{"compound": "SnMo₂O₈", "space_group": "C2", "method": "r2SCAN+rVV10, harmonic", "r2SCAN frequency of the lowest optical mode at Γ (negative values denote imaginary frequencies) [cm^-1]": 75, "highest Γ-point phonon frequency without LO-TO splitting (r2SCAN) [cm^-1]": 1028, "r2SCAN minimum phonon frequency ω_min over cell-doubling modes (< 0 if imaginary) [cm^-1]": 19, "frequency of the most unstable phonon mode from r2SCAN (negative, or 0 if all modes are stable) [cm^-1]": 0, "highest r2SCAN phonon frequency [cm^-1]": 1042, "average phonon frequency (r2SCAN) [cm^-1]": 397}
{"compound": "dicobalt phosphide", "space_group": "Fm-3m", "method": "r2SCAN, harmonic", "r2SCAN frequency of the lowest optical mode at Γ (negative values denote imaginary frequencies) [cm^-1]": 315, "highest Γ-point phonon frequency without LO-TO splitting (r2SCAN) [cm^-1]": 415, "r2SCAN minimum phonon frequency ω_min over cell-doubling modes (< 0 if imaginary) [cm^-1]": 182, "frequency of the most unstable phonon mode from r2SCAN (negative, or 0 if all modes are stable) [cm^-1]": 0, "highest r2SCAN phonon frequency [cm^-1]": 446, "average phonon frequency (r2SCAN) [cm^-1]": 291}
{"compound": "Pd₂Cu₃", "space_group": "I4/mmm", "method": "r2SCAN, harmonic", "r2SCAN frequency of the lowest optical mode at Γ (negative values denote imaginary frequencies) [cm^-1]": 117, "highest Γ-point phonon frequency without LO-TO splitting (r2SCAN) [cm^-1]": 225, "r2SCAN minimum phonon frequency ω_min over cell-doubling modes (< 0 if imaginary) [cm^-1]": 33, "frequency of the most unstable phonon mode from r2SCAN (negative, or 0 if all modes are stable) [cm^-1]": 0, "highest r2SCAN phonon frequency [cm^-1]": 242, "average phonon frequency (r2SCAN) [cm^-1]": 157}
{"compound": "aluminium trichloride", "space_group": "Fddd", "method": "r2SCAN, harmonic", "r2SCAN frequency of the lowest optical mode at Γ (negative values denote imaginary frequencies) [cm^-1]": 56, "highest Γ-point phonon frequency without LO-TO splitting (r2SCAN) [cm^-1]": 432, "r2SCAN minimum phonon frequency ω_min over cell-doubling modes (< 0 if imaginary) [cm^-1]": 29, "frequency of the most unstable phonon mode from r2SCAN (negative, or 0 if all modes are stable) [cm^-1]": 0, "highest r2SCAN phonon frequency [cm^-1]": 474, "average phonon frequency (r2SCAN) [cm^-1]": 228}
{"compound": "YMg2", "space_group": "Fd-3m", "method": "r2SCAN, harmonic", "r2SCAN frequency of the lowest optical mode at Γ (negative values denote imaginary frequencies) [cm^-1]": 102, "highest Γ-point phonon frequency without LO-TO splitting (r2SCAN) [cm^-1]": 341, "r2SCAN minimum phonon frequency ω_min over cell-doubling modes (< 0 if imaginary) [cm^-1]": 74, "frequency of the most unstable phonon mode from r2SCAN (negative, or 0 if all modes are stable) [cm^-1]": 0, "highest r2SCAN phonon frequency [cm^-1]": 341, "average phonon frequency (r2SCAN) [cm^-1]": 161}
{"compound": "Sc₇B₈O₃", "space_group": "P-3m1", "method": "r2SCAN, harmonic", "r2SCAN frequency of the lowest optical mode at Γ (negative values denote imaginary frequencies) [cm^-1]": 90, "highest Γ-point phonon frequency without LO-TO splitting (r2SCAN) [cm^-1]": 828, "r2SCAN minimum phonon frequency ω_min over cell-doubling modes (< 0 if imaginary) [cm^-1]": 46, "frequency of the most unstable phonon mode from r2SCAN (negative, or 0 if all modes are stable) [cm^-1]": 0, "highest r2SCAN phonon frequency [cm^-1]": 828, "average phonon frequency (r2SCAN) [cm^-1]": 444}
{"compound": "Ba₂Ti₃O₈", "space_group": "C2/m", "method": "r2SCAN, harmonic", "r2SCAN frequency of the lowest optical mode at Γ (negative values denote imaginary frequencies) [cm^-1]": -74, "highest Γ-point phonon frequency without LO-TO splitting (r2SCAN) [cm^-1]": 692, "r2SCAN minimum phonon frequency ω_min over cell-doubling modes (< 0 if imaginary) [cm^-1]": -93, "frequency of the most unstable phonon mode from r2SCAN (negative, or 0 if all modes are stable) [cm^-1]": -93, "highest r2SCAN phonon frequency [cm^-1]": 730}
{"compound": "Cu₆Zn₂Al", "space_group": "Immm", "method": "r2SCAN, harmonic", "r2SCAN frequency of the lowest optical mode at Γ (negative values denote imaginary frequencies) [cm^-1]": 119, "highest Γ-point phonon frequency without LO-TO splitting (r2SCAN) [cm^-1]": 303, "r2SCAN minimum phonon frequency ω_min over cell-doubling modes (< 0 if imaginary) [cm^-1]": 77, "frequency of the most unstable phonon mode from r2SCAN (negative, or 0 if all modes are stable) [cm^-1]": 0, "highest r2SCAN phonon frequency [cm^-1]": 307, "average phonon frequency (r2SCAN) [cm^-1]": 169}
{"compound": "magnesium dioxide", "space_group": "Pnnm", "method": "r2SCAN, harmonic", "r2SCAN frequency of the lowest optical mode at Γ (negative values denote imaginary frequencies) [cm^-1]": 186, "highest Γ-point phonon frequency without LO-TO splitting (r2SCAN) [cm^-1]": 929, "r2SCAN minimum phonon frequency ω_min over cell-doubling modes (< 0 if imaginary) [cm^-1]": 135, "frequency of the most unstable phonon mode from r2SCAN (negative, or 0 if all modes are stable) [cm^-1]": 0, "highest r2SCAN phonon frequency [cm^-1]": 931, "average phonon frequency (r2SCAN) [cm^-1]": 421}
{"compound": "LuTaP₂", "space_group": "P6₃/mmc", "method": "r2SCAN, harmonic", "r2SCAN frequency of the lowest optical mode at Γ (negative values denote imaginary frequencies) [cm^-1]": 71, "highest Γ-point phonon frequency without LO-TO splitting (r2SCAN) [cm^-1]": 385, "r2SCAN minimum phonon frequency ω_min over cell-doubling modes (< 0 if imaginary) [cm^-1]": 43, "frequency of the most unstable phonon mode from r2SCAN (negative, or 0 if all modes are stable) [cm^-1]": 0, "highest r2SCAN phonon frequency [cm^-1]": 385, "average phonon frequency (r2SCAN) [cm^-1]": 227}
{"compound": "ordered Na₀.₂Li₀.₈F", "space_group": "C2/m", "method": "r2SCAN, harmonic", "r2SCAN frequency of the lowest optical mode at Γ (negative values denote imaginary frequencies) [cm^-1]": 133, "highest Γ-point phonon frequency without LO-TO splitting (r2SCAN) [cm^-1]": 531, "r2SCAN minimum phonon frequency ω_min over cell-doubling modes (< 0 if imaginary) [cm^-1]": 85, "frequency of the most unstable phonon mode from r2SCAN (negative, or 0 if all modes are stable) [cm^-1]": 0, "highest r2SCAN phonon frequency [cm^-1]": 621, "average phonon frequency (r2SCAN) [cm^-1]": 303}
{"compound": "NiMn4N5", "space_group": "I4/m", "method": "r2SCAN, harmonic", "r2SCAN frequency of the lowest optical mode at Γ (negative values denote imaginary frequencies) [cm^-1]": 193, "highest Γ-point phonon frequency without LO-TO splitting (r2SCAN) [cm^-1]": 522, "r2SCAN minimum phonon frequency ω_min over cell-doubling modes (< 0 if imaginary) [cm^-1]": 137, "frequency of the most unstable phonon mode from r2SCAN (negative, or 0 if all modes are stable) [cm^-1]": 0, "highest r2SCAN phonon frequency [cm^-1]": 548, "average phonon frequency (r2SCAN) [cm^-1]": 326}